Calculated properties

PET-MAD-S 1.6+D3(BJ) (machine-learned potential) predicts that Ga4AlAsPSb3 (space group P1) (P1 order with 60% unlike pairs) has an energy relative to the P1 ordering with 80% unlike pairs of 1.151 meV per atom.